First-principles data

r²SCAN gives V2Rh3Pt3 in P-6m2 a bulk modulus of 264 GPa.
r²SCAN+rVV10 gives La5GaSe4 in I4/m a bulk modulus of 68 GPa.
r²SCAN gives triclinic Ca$_2$MgAl$_2$Si$_3$O$_{12}$ in P$\bar{1}$, triclinic a bulk modulus of 132 GPa.
r²SCAN gives orthorhombic SrAg$_2$SnS$_4$ in I222, orthorhombic a bulk modulus of 42 GPa.
r²SCAN predicts that La2CoRuGe2 in P-4m2 has a bulk modulus of 66 GPa.
r²SCAN predicts that CaRuCuGe2 in I-4m2 has a bulk modulus of 98 GPa.
r²SCAN predicts that tetragonal Sr$_2$Zn$_3$GaGe$_4$ in P$\bar{4}$m2, tetragonal has a bulk modulus of 63 GPa.
r²SCAN gives YNiIr2B in P4/mmm a bulk modulus of 208 GPa.